Computed values

## Al1 As3 Ga1 In1 [P3m1, trigonal]
DFT-LDA results
remark: without LO-TO splitting
top optical phonon: 361 cm⁻¹

## ordered AlP₀.₇₅As₀.₂₅ [Amm2, orthorhombic]
MACE-MPA-0 (machine-learned potential) results
energy of formation: -0.59 eV per atom